| compound | system | functional | remark | result |
|---|---|---|---|---|
| gaseous AlH2(NMe3)⁻ | anion of: dihydrido(trimethylamine)aluminium | ωB97M-V//ωB97X-D3(BJ) | - | 2S+1 (ground state) 1 |
| EtCp + O → cyclo[C(CHCH3)CHCHCHCH] + OH (all species adsorbed on Ni(111)) | - | harmonic transition-state theory on optB88-vdW//rev-vdW-DF2 | the same calculation in rev-vdW-DF2 missed its lab check on barriers; the barrier may be too low, as DFT didn't follow the whole path | log10 k_fwd (s⁻¹ per site, unit coverages) at 200 °C 3.9; log10 k_fwd (s⁻¹ per site, unit coverages) at 300 °C 5.4; log10 k_fwd (s⁻¹ per site, unit coverages) at 400 °C 6.6; log10 of the reverse reaction rate per site in s⁻¹ at unit coverages and 300 °C 4.7 |
| the gas-phase reaction GeEt3 → GeEt2 + Et | - | a collision-limit estimate on PBE0-D3(BJ) | not checked against measurements | log10 of the upper limit to the high-pressure-limit rate constant (s⁻¹) at 200 °C -1.7; log10 of the upper limit to the high-pressure-limit rate constant (s⁻¹) at 300 °C 2.1; log10 of the upper limit to the high-pressure-limit rate constant (s⁻¹) at 400 °C 4.7 |
| gaseous SeCl(NMe2)⁺ | doublet, cation of: chloro(dimethylamido)selenium | ωB97X-D3(BJ) | - | Hirshfeld atomic charge of Se 0.48 e; Hirshfeld atomic charge of Cl 0.09 e; partial charge of the N(CH₃)₂ ligand by Hirshfeld partitioning 0.43 e; Hirshfeld ρ_s(Se) 0.39; Hirshfeld ρ_s(Cl) 0.06; Hirshfeld spin density on the NMe2 ligand 0.55 |
| lone Au atom on a substrate-free pristine 1H-MoS2 single layer | - | HSE06+rVV10 on r2SCAN+rVV10 geometries | not checked against measurements | penetration barrier through the sheet from the landing site 5.64 eV |
| Si(OCH3)4 + Si2H6 → CH3OSi(OCH3)(SiH3)OCH3 + SiH3OCH3 (silylation, gas phase) | - | ωB97X-D3(BJ) | - | Δ_rS(298 K, 1 bar) 33.4 J/(mol K); ΔZPVE from reactants to products 0.1 kJ mol⁻¹ |
| SiHF3 adsorbed on Si-terminated hexagonal MoSi2(10-11) | - | optB88-vdW//rev-vdW-DF2 | the same calculation in rev-vdW-DF2 missed its lab check | energy of adsorption (negative = exothermic) -0.31 eV; formation energy (gas-phase references: HF, SiH4, H2) -4.38 eV |
| a-In-Ga-O (cation ratio In:Ga = 1:5) | Ga atom (neighbours O at 1.90, 1.92, 1.97 and 2.01 Å; nearest metal Ga at 2.90 Å; 1.92 Å from the defect) with the most spin in its sphere at an O vacancy (charge +1; the missing O was bonded to 3 Ga; nearest metals Ga at 1.7 Å, Ga at 1.9 Å, Ga at 2.2 Å, Ga at 3.4 Å and Ga at 3.5 Å) | LAK on r2SCAN geometries | a learned potential made the glass; this form is never the stable one in HSE06 | local s spin magnetization inside the PAW sphere 0.065 electrons; spin-up minus spin-down p occupancy of the atom's PAW sphere 0.076 electrons; d-orbital spin population in the atom's PAW sphere 0.012 electrons |
| GaN | phosphorus replacing nitrogen, direction-averaged, at a neutral defect density of 1e20 cm^-3 | PBEsol (partly with r2SCAN force constants) + T-matrix and Boltzmann transport | the same calculation in r2SCAN missed its lab check | decrease in the lattice contribution to the thermal conductivity at 300 K 33 %; additional thermal resistivity at 300 K 2.2 m K/kW |
| Si(110) surface with all other sites capped by H | band of the Si-H stretch of SiH bonded to Ge and two Si (one mode per cell) at the reacting site after the step Si2H6(g) → Si2H5* + H* (at two bonded surface atoms (bare Ge and bare Ge)), simulation cell of 1.3 nm² | DFT-PBEsol | the product may have lower forms | average length of the bonds undergoing the stretching vibration 1.508 Å |
| wurtzite AlN co-doped with Mg (16.7% of cation sites) and Sn (16.7% of cation sites) | σ = 0, single SQS configuration, Al32Mg8Sn8N48 | DFT (LDA) | the same calculation in r2SCAN+rVV10 missed its lab check | kt2 (electromechanical coupling) 8.6 % |
| gas-phase reaction Hf(NMe2)3(acac) → Hf(NMe2)3 + acac | acac: acetylacetonato | ωB97M-V//PBE0-D3(BJ) | not checked against measurements | enthalpy of bond dissociation at 298 K 536.9 kJ mol⁻¹; Gibbs free energy of reaction at 298 K and 1 bar 470 kJ mol⁻¹; Gibbs free energy of reaction at 500 K and 1 bar 424 kJ mol⁻¹; Gibbs free energy of reaction at 700 K and 1 bar 379 kJ mol⁻¹ |
| Al0.75Sc0.25N (wurtzite), La content 8.33% of cation sites | (0001) film, -3% epitaxial strain, one Al32Sc12La4N48 SQS supercell, single-domain state | DFT-r2SCAN | the same calculation in r2SCAN+rVV10 missed its lab check | piezoelectric strain coefficient d33,f of a clamped thin film, normal to the film plane 5.93 pm/V |
| CH3CNCH* dissociation to CH3CNC* + H* on Ni-terminated δ-Ni2Si(100) (cell axes ordered b < a < c) | - | RPBE//rev-vdW-DF2 | not checked against measurements | reaction energy relative to isolated adsorbed species, without coadsorbate interactions 0.40 eV |
| cobalt at a Σ = 27 (115)[1-10] symmetrical tilt boundary in an fcc copper bicrystal | solute coverage of one atom per 1.00 nm² | RPBE | the same calculation in r2SCAN missed its lab check | ΔE_seg for the most stable segregation site, bulk Cu substitutional reference (negative = attractive) 0.06 eV |
| gaseous Cr(acac)2 | name: bis(acetylacetonato)chromium | PBE0-D3(BJ)//ωB97X-D3(BJ) | not checked against measurements | vertical IE 7.20 eV; AIE 6.43 eV; EA_adiab 0.25 eV; anion vertical detachment energy 0.52 eV |